With rVV10, we obtain for Sc substituting for Sn in 2H-SnS2 [P-3m1] (1 in 9) a calculated widest band gap in the vicinity of the Fermi level of 0.721 eV and a calculated ε(lowest unoccupied) − ε(highest occupied) of 0.000 eV. Experiment gives undoped SnS2 (CdI2 type, P-3m1) a band gap of 2.22 eV (single crystal, 300 K, indirect, allowed transitions, optical absorption).

With hybrid DFT (HSE06), we obtain for Bi substituting for Se in Pb5Se2Te3 [Immm] (1 in 6) a calculated widest band gap in the vicinity of the Fermi level of 0.695 eV and a calculated ε(lowest unoccupied) − ε(highest occupied) of 0.000 eV.

Calculations on a Hg_Cd center in Cd1 O6 Pd1 Pt2 [Cmmm, no. 65] (1 in 4) with hybrid DFT (HSE06) yield a calculated widest band gap in the vicinity of the Fermi level of 1.952 eV and a calculated ε(lowest unoccupied) − ε(highest occupied) of 1.952 eV.

Calculations on F6 Ga1 K2 Li1 [Fm-3m, no. 225] with TASK yield a calculated widest band gap in the vicinity of the Fermi level of 9.821 eV and a calculated ε(lowest unoccupied) − ε(highest occupied) of 9.821 eV.

With TPSSh, we obtain for a Si_P center (site 5 of 5) in Al2 In4 P5 Sb1 [P1, no. 1] (1 in 10) (remark: doubtful: differences from other cells or methods may come from unequal k-meshes, smearings or other settings) a calculated widest band gap in the vicinity of the Fermi level of 0.768 eV, a total spin moment per cell of 0.000 μ_B and a maximum local spin moment of 0.000 μ_B.

Calculations on Te substituting for P (site 2 of 4) in InAl5P4Sb2 [P1] (1 in 12) with DFT-PBEsol yield a calculated widest band gap in the vicinity of the Fermi level of 0.564 eV and a calculated ε(lowest unoccupied) − ε(highest occupied) of 0.000 eV.

With HSE12+SOC, we obtain for a Te_S center (next to 2 Cu and 2 Pt) in Cu1 Pt2 S4 [P-1, no. 2] (1 in 24) a calculated widest band gap in the vicinity of the Fermi level of 1.263 eV and a calculated ε(lowest unoccupied) − ε(highest occupied) of 1.263 eV.

Calculations on Ag2CdSiSe3Te [Cm] with PBE0+SOC yield a calculated widest band gap in the vicinity of the Fermi level of 1.869 eV and a calculated ε(lowest unoccupied) − ε(highest occupied) of 1.869 eV.

Calculations on Mg1 S5 Se1 Zn5 [P3m1, no. 156] with MN15 yield a calculated widest band gap in the vicinity of the Fermi level of 4.214 eV and a calculated ε(lowest unoccupied) − ε(highest occupied) of 4.214 eV.

Calculations on a neutral V_N center in Al4 As1 N1 P2 [Pmm2, no. 25] (32-atom cell) with DFT (r2SCAN) yield a calculated widest band gap in the vicinity of the Fermi level of 0.835 eV and a calculated ε(lowest unoccupied) − ε(highest occupied) of 0.000 eV.

With DFT (r2SCAN), we obtain for an As_Se center (next to 3 Al) in a sheet of Al1 In1 Se3 (2.78% As) a calculated widest band gap in the vicinity of the Fermi level of 1.845 eV and a calculated ε(lowest unoccupied) − ε(highest occupied) of 0.000 eV.

With DFT (LDA), we obtain for Zn substituting for Cd (site 4 of 7) in Cd7S6Se [P1] (1 in 14) a calculated widest band gap in the vicinity of the Fermi level of 0.682 eV and a calculated ε(lowest unoccupied) − ε(highest occupied) of 0.682 eV.

With hybrid DFT (HSE06), we obtain for B6 Ba2 O12 Pb1 [R-3, no. 148] a calculated widest band gap in the vicinity of the Fermi level of 5.359 eV and a calculated ε(lowest unoccupied) − ε(highest occupied) of 5.359 eV.

Calculations on a F_O center (site 2 of 3) in H1 O2 Rb1 S1 [C2/m, no. 12] (1 in 16) with SCAN0 (remark: doubtful) yield a calculated widest band gap in the vicinity of the Fermi level of 3.385 eV.

Calculations on a Te_S center in Be2 S1 Se4 Zn3 [I-4m2, no. 119] (1 in 5) with hybrid DFT (HSE06) yield a calculated widest band gap in the vicinity of the Fermi level of 3.018 eV and a calculated ε(lowest unoccupied) − ε(highest occupied) of 3.018 eV.

Calculations on CsRb3Cd2Sn2 [Pm] with hybrid DFT (HSE06) yield a calculated widest band gap in the vicinity of the Fermi level of 0.614 eV and a calculated ε(lowest unoccupied) − ε(highest occupied) of 0.614 eV.

With hybrid DFT (HSE06), we obtain for Mo2 Se2 Te4 W1 [P3m1, no. 156] a calculated widest band gap in the vicinity of the Fermi level of 0.880 eV and a calculated ε(lowest unoccupied) − ε(highest occupied) of 0.880 eV.

With hybrid DFT (HSE06), we obtain for a neutral Fᵢ center in Bi1 Ir1 O8 Sc2 [Cmmm, no. 65] (24-atom cell) (remark: not the ground state) a calculated widest band gap in the vicinity of the Fermi level of 0.421 eV, a calculated ε(lowest unoccupied) − ε(highest occupied) of 0.000 eV, a total spin moment per cell of 3 μ_B and a maximum local spin moment of 0.928 μ_B.

With optPBE-vdW, we obtain for Al1 As1 In3 P3 [Cm, no. 8] a calculated widest band gap in the vicinity of the Fermi level of 0.884 eV and a calculated ε(lowest unoccupied) − ε(highest occupied) of 0.884 eV.

Calculations on a neutral Hᵢ center in Cd1 S1 [R3m, no. 160] (24-atom cell) with OFR2 (remark: doubtful: the moment doesn't fit the electron count, so bands are partly filled on this k-mesh) yield a calculated widest band gap in the vicinity of the Fermi level of 0.979 eV and a calculated ε(lowest unoccupied) − ε(highest occupied) of 0.000 eV. When undoped Cd1 S1 (hexagonal, P63mc) is measured, the band gap is 2.42 eV.

Calculations on a neutral V_I center (site 3 of 3) in Br1 I3 Mg2 [Pm, no. 6] (24-atom cell) with rVV10 yield a calculated widest band gap in the vicinity of the Fermi level of 1.981 eV and a calculated ε(lowest unoccupied) − ε(highest occupied) of 0.303 eV.

With hybrid DFT (HSE06), we obtain for Cl substituting for S in RhSbS [P213] (12.5% Cl) a calculated widest band gap in the vicinity of the Fermi level of 1.140 eV and a calculated ε(lowest unoccupied) − ε(highest occupied) of 0.000 eV.

Calculations on a neutral Hgᵢ center in Be1 Hg1 S2 [R3m, no. 160] (28-atom cell) with hybrid DFT (HSE06) yield a calculated widest band gap in the vicinity of the Fermi level of 1.931 eV and a calculated ε(lowest unoccupied) − ε(highest occupied) of 1.931 eV.

With DFT (r2SCAN), we obtain for F4 H4 O2 Rb1 V1 [C2/c, no. 15] a calculated widest band gap in the vicinity of the Fermi level of 3.420 eV and a calculated ε(lowest unoccupied) − ε(highest occupied) of 1.256 eV.